Calculated properties

With LDA, we obtain for Y2PSb (P4/mmm) a min. optical phonon freq. at Γ (imag. as negative) of 81.43 cm⁻¹. With ωB97X, we obtain for AlGa3P4 (P3m1) a computed VBM–CBM gap of 6.5 eV. Calculations on ZnIn4P4S (R3m) with HSE06 yield a mass density of 4.569 g/cc, an average nearest-neighbor distance ⟨d_NN⟩ of 2.488 Å, a lattice parameter along the a axis of 4.130 Å, a unit-cell parameter c of 50.25 Å and an average distance from the In site to its 4 nearest neighbors of 2.538 Å. With WC, we obtain for SnTiF6 (Fm-3m) a computed E_g (direct) of 2.929 eV. With PET-MAD-S 1.6 (machine-learned potential), we obtain for Zn7S2Te5 (R3m) a formation energy of -0.7 eV per atom. With N12-SX, we obtain for ZrGa2 (P6/mmm) a DOS near E_F (about ±0.2 eV) of 0.143 states/eV per atom. Calculations on Hf3ZrSe5Te3 (P3m1) with HISS+SOC yield a computed VBM–CBM gap of 0.0 eV. With PET-OMAD-S (machine-learned potential), we obtain for SrMg2N2 (P-3m1) a bulk modulus of 97 GPa.